Computed values

r2SCAN+U predicts that Ba2SrY2Cu2PtO10 (C2/m) has a mean Bader atomic volume of barium of 22.9 Å^3, a mean Bader atomic volume of strontium of 16.1 Å^3, a mean Bader atomic volume of yttrium of 12.3 Å^3, a mean Bader atomic volume of copper of 10.3 Å^3, a mean Bader atomic volume of platinum of 11.8 Å^3 and a mean Bader atomic volume of oxygen of 13.3 Å^3.

r2SCAN+rVV10 gives CsTl₅Bi₂ (Immm, no. 71) a mean Bader atomic volume of cesium of 40.4 Å^3, a mean Bader atomic volume of thallium of 33.5 Å^3 and a mean Bader atomic volume of bismuth of 38.7 Å^3.

r2SCAN+rVV10 gives C₁₄H₂₈Cu₂O₂₀ (P-1, no. 2) a mean Bader atomic volume of copper of 10.4 Å^3, a mean Bader atomic volume of hydrogen of 2.3 Å^3, a mean Bader atomic volume of carbon of 8.1 Å^3 and a mean Bader atomic volume of oxygen of 16.1 Å^3.

DFT-r2SCAN gives Zr4IrCu (Cmmm) a mean Bader atomic volume of zirconium of 17.2 Å^3, a mean Bader atomic volume of iridium of 26.9 Å^3 and a mean Bader atomic volume of copper of 18.0 Å^3.

DFT-r2SCAN predicts that Na₃In(PO₄)₂ (P2₁/c, no. 14) has a mean Bader atomic volume of sodium of 8.3 Å^3, a mean Bader atomic volume of indium of 11.5 Å^3, a mean Bader atomic volume of phosphorus of 2.8 Å^3 and a mean Bader atomic volume of oxygen of 15.5 Å^3.

r2SCAN+rVV10 predicts that C6H2Br2ClF (P21/c) has a mean Bader atomic volume of carbon of 9.8 Å^3, a mean Bader atomic volume of hydrogen of 5.8 Å^3, a mean Bader atomic volume of bromine of 32.3 Å^3, a mean Bader atomic volume of chlorine of 28.4 Å^3 and a mean Bader atomic volume of fluorine of 16.4 Å^3.

r2SCAN+rVV10 predicts that Tl₅ICl₄ (C2/m, no. 12) has a mean Bader atomic volume of thallium of 31.8 Å^3, a mean Bader atomic volume of iodine of 48.0 Å^3 and a mean Bader atomic volume of chlorine of 31.8 Å^3.

DFT-r2SCAN predicts that Zr₃Ag₄ (I4/mmm, no. 139) has a mean Bader atomic volume of zirconium of 17.3 Å^3 and a mean Bader atomic volume of silver of 20.9 Å^3.

DFT-r2SCAN predicts that Ta₆MnRu (I4/mmm, no. 139) has a mean Bader atomic volume of tantalum of 16.4 Å^3, a mean Bader atomic volume of manganese of 14.2 Å^3 and a mean Bader atomic volume of ruthenium of 19.4 Å^3.

r2SCAN+rVV10 gives BaCuInSe3 (Cmcm) a mean Bader atomic volume of barium of 26.3 Å^3, a mean Bader atomic volume of copper of 14.1 Å^3, a mean Bader atomic volume of indium of 16.6 Å^3 and a mean Bader atomic volume of selenium of 30.1 Å^3.

DFT-r2SCAN predicts that Ca₃Ag₂In₇ (R-3m, no. 166) has a mean Bader atomic volume of calcium of 16.7 Å^3, a mean Bader atomic volume of silver of 24.2 Å^3 and a mean Bader atomic volume of indium of 29.2 Å^3.

DFT-r2SCAN predicts that YIr₂Si₄ (Pnma, no. 62) has a mean Bader atomic volume of yttrium of 13.6 Å^3, a mean Bader atomic volume of iridium of 22.7 Å^3 and a mean Bader atomic volume of silicon of 12.6 Å^3.

DFT-r2SCAN gives Cr₃Ni₁₂Zn (P4/mmm, no. 123) a mean Bader atomic volume of chromium of 9.7 Å^3, a mean Bader atomic volume of nickel of 11.3 Å^3 and a mean Bader atomic volume of zinc of 10.4 Å^3.

DFT-r2SCAN gives La₂Pd₈Sb (Amm2, no. 38) a mean Bader atomic volume of lanthanum of 21.8 Å^3, a mean Bader atomic volume of palladium of 19.0 Å^3 and a mean Bader atomic volume of antimony of 22.2 Å^3.

DFT-r2SCAN predicts that Zr₄Ag₅ (I4/mmm, no. 139) has a mean Bader atomic volume of zirconium of 17.6 Å^3 and a mean Bader atomic volume of silver of 21.6 Å^3.

DFT-r2SCAN gives Cs₃Ag₂PbF₉ (P-3m1, no. 164) a mean Bader atomic volume of cesium of 32.8 Å^3, a mean Bader atomic volume of silver of 15.6 Å^3, a mean Bader atomic volume of lead of 17.6 Å^3 and a mean Bader atomic volume of fluorine of 15.0 Å^3.

DFT-r2SCAN gives BaSnO₃ (R-3, no. 148) a mean Bader atomic volume of barium of 23.9 Å^3, a mean Bader atomic volume of tin of 10.7 Å^3 and a mean Bader atomic volume of oxygen of 15.4 Å^3.

DFT-r2SCAN predicts that La₆RhIn₃ (Pnnm, no. 58) has a mean Bader atomic volume of lanthanum of 27.1 Å^3, a mean Bader atomic volume of rhodium of 29.7 Å^3 and a mean Bader atomic volume of indium of 40.7 Å^3.

r2SCAN+rVV10 gives Ba₂MnTe₃ (Pnma, no. 62) a mean Bader atomic volume of barium of 29.1 Å^3, a mean Bader atomic volume of manganese of 16.4 Å^3 and a mean Bader atomic volume of tellurium of 47.8 Å^3.

r2SCAN+rVV10 gives K₂AgBi (Cmcm, no. 63) a mean Bader atomic volume of potassium of 24.6 Å^3, a mean Bader atomic volume of silver of 35.5 Å^3 and a mean Bader atomic volume of bismuth of 54.2 Å^3.

DFT-r2SCAN gives Rh4Ir3Zn (C2/m) a mean Bader atomic volume of rhodium of 13.7 Å^3, a mean Bader atomic volume of iridium of 15.3 Å^3 and a mean Bader atomic volume of zinc of 10.1 Å^3.

r2SCAN+U+rVV10 gives C₁₀H₂₈Co₂N₂O₁₈ (P-1, no. 2) a mean Bader atomic volume of nitrogen of 6.4 Å^3, a mean Bader atomic volume of hydrogen of 3.2 Å^3, a mean Bader atomic volume of cobalt of 9.3 Å^3, a mean Bader atomic volume of carbon of 6.4 Å^3 and a mean Bader atomic volume of oxygen of 15.9 Å^3.

r2SCAN+rVV10 gives Ba3Ag4Bi4 (Immm) a mean Bader atomic volume of barium of 28.0 Å^3, a mean Bader atomic volume of silver of 23.9 Å^3 and a mean Bader atomic volume of bismuth of 36.7 Å^3.

DFT-r2SCAN predicts that Pr₂PdGa₁₂ (P4/nbm, no. 125) has a mean Bader atomic volume of praseodymium of 21.7 Å^3, a mean Bader atomic volume of palladium of 19.5 Å^3 and a mean Bader atomic volume of gallium of 18.7 Å^3.

r2SCAN+rVV10 predicts that SiSeS (Ima2, no. 46) has a mean Bader atomic volume of silicon of 6.9 Å^3, a mean Bader atomic volume of selenium of 37.6 Å^3 and a mean Bader atomic volume of sulfur of 34.8 Å^3.

DFT-r2SCAN predicts that La₈RuRh₃ (C222, no. 21) has a mean Bader atomic volume of lanthanum of 33.7 Å^3, a mean Bader atomic volume of ruthenium of 30.5 Å^3 and a mean Bader atomic volume of rhodium of 32.4 Å^3.

DFT-r2SCAN predicts that CaLaON (Pbcm, no. 57) has a mean Bader atomic volume of calcium of 13.4 Å^3, a mean Bader atomic volume of lanthanum of 21.9 Å^3, a mean Bader atomic volume of oxygen of 19.3 Å^3 and a mean Bader atomic volume of nitrogen of 20.8 Å^3.

DFT-r2SCAN predicts that Ta₃Al₅ (Cmmm, no. 65) has a mean Bader atomic volume of tantalum of 21.2 Å^3 and a mean Bader atomic volume of aluminum of 13.2 Å^3.

r2SCAN+rVV10 predicts that KCmSiS₄ (P2₁, no. 4) has a mean Bader atomic volume of potassium of 21.4 Å^3, an average Bader volume of Cm of 19.4 Å^3, a mean Bader atomic volume of silicon of 5.4 Å^3 and a mean Bader atomic volume of sulfur of 31.6 Å^3.

r2SCAN+rVV10 predicts that CsTaSiS5 (P-1) has a mean Bader atomic volume of cesium of 36.0 Å^3, a mean Bader atomic volume of tantalum of 12.1 Å^3, a mean Bader atomic volume of silicon of 5.6 Å^3 and a mean Bader atomic volume of sulfur of 29.9 Å^3.

DFT-r2SCAN gives Co₆Ni₃Ir (P2₁/m, no. 11) a mean Bader atomic volume of cobalt of 10.4 Å^3, a mean Bader atomic volume of nickel of 10.7 Å^3 and a mean Bader atomic volume of iridium of 16.2 Å^3.

r2SCAN+rVV10 predicts that CsPaSb₂ (R-3m, no. 166) has a mean Bader atomic volume of cesium of 41.2 Å^3, a mean Bader atomic volume of protactinium of 24.4 Å^3 and a mean Bader atomic volume of antimony of 45.9 Å^3.